DFT results

formula; symmetry; theory; remark; enthalpy of formation [eV/atom]
hexagonal Hf3Nb3CoSb2; P-62m; PBEsol; -; -0.34
tetragonal SrInAlTe4; P4/nbm; r²SCAN; -; -0.97
monoclinic Zr2TiC2; C2/m; r²SCAN+SOC; doubtful: it includes the strain energy of another functional's geometry; -0.88
monoclinic WMo2Al8; C2/m; BLYP; doubtful: it includes the strain energy of another functional's geometry; -0.25
orthorhombic ordered Mg0.75Zn0.25O; Imm2; vdW-DF-C09; doubtful: it includes the strain energy of another functional's geometry; -2.55
ZrTiVSe6; Cm; LDA; doubtful: it includes the strain energy of another functional's geometry; -0.98
Na2SrCoO4; I-4; r²SCAN; -; -1.84
tetragonal BaSrRu2O6; I-42m; HSE06; doubtful: it includes the strain energy of another functional's geometry; -1.82
trigonal Nb3WCN3; P3m1; BEEF-vdW; doubtful: it includes the strain energy of another functional's geometry; -0.81
monoclinic TiNb5Co8Ag2; P2/m; PBEsol; -; -0.07
SrLu2F8; C2/m; r²SCAN; -; -4.38
K2AuI2Br3; P1; vdW-DF-cx; doubtful: it includes the strain energy of another functional's geometry; -1.21
tetragonal Rb2CrCl4; I4/mmm; PBEsol; -; -1.60
Au3Ag9Sn4; P3m1; PBEsol; -; 0.07
tetragonal ordered Hf0.2Zr0.8N; I4/mmm; revTPSS; doubtful: it includes the strain energy of another functional's geometry; -1.87
hexagonal MgNiGa; P-62m; WC; doubtful: it includes the strain energy of another functional's geometry; -0.29